## H-covered Ge(110) surface, apart from the reacting sites, reaction BH3(g) → BH2* + H* (dissociative adsorption) at two bonded surface atoms (bare Ge and bare Ge), cell cross-section 1.36 nm² parallel to the surface
r2SCAN+rVV10 results
zero-point-energy correction to the energy barrier from the initial state of the path: -0.01 eV
ZPE contribution to the saddle-point energy relative to the separated reactants: 0.07 eV
change in the pre-reaction adsorption energy on including ZPE: 0.10 eV
difference in zero-point energy between the product and the separated reactants (product minus reactants): 0.06 eV

## reaction Ir(Me-amd)* + H* → Ir* + HMe-amd* on Ir(111), HMe-amd: N,N'-dimethylacetamidine, Me-amd: N,N'-dimethylacetamidinate
r2SCAN+rVV10//rev-vdW-DF2 results
remark: this method puts whole depositions too far uphill
ΔrE for separately adsorbed species: 0.39 eV

## low-density amorphous InGaZnO4 (5.24 g/cm³) with an O vacancy, independent structural model 1 with 168 atoms
HSE06 + transition-state theory with r2SCAN prefactors results
remark: a learned potential made the glass; not checked against measurements; corrected for the glass's own relaxation
log10 of the defect diffusion coefficient in cm²/s for charge state +2 at 100 °C: -19.9
log10 of the defect diffusion coefficient in cm²/s for charge state +2 at 200 °C: -16.1
log10 of the defect diffusion coefficient in cm²/s for charge state +2 at 300 °C: -13.7
log10 of the defect diffusion coefficient in cm²/s for charge state +2 at 400 °C: -12.0

## gaseous SiH3(OAc), name: (acetato)silane
ωB97M-V//ωB97X-D3(BJ) results
remark: the ion is at best metastable
r_rms of the extra electron's orbital in the relaxed anion: 1.7 angstrom